Simulation summary

Formula & Case & Method & Remark & net growth per cycle of molybdenum at a deposition temperature of 300 °C [atoms/nm²] \\
\hline
thermal ALD of Mo on Mo(110) from MoF5, then NH3, then H2 & doses: 10 Pa for 2 s then 100 Pa for 10 s then 100 Pa for 10 s, with 5 s purges & a mean-field microkinetic model on optB88-vdW//rev-vdW-DF2 (worse than guessing on published processes) & this model missed its lab check; self-limited growth, with solid MoN favoured; growth that counts as self-limited may still rise with the dose & 0.91 \\